BaIrPtS₅O in P1, #1 was studied in SevenNet-0 (machine-learned potential), where its E_f equals -0.67 eV atom⁻¹.
Within HSE06, Li₁₂Bi₃Sb in Imm2, #44 (remark: doubtful: it includes the strain energy of another functional's geometry) is found to have an E_f of -0.65 eV atom⁻¹.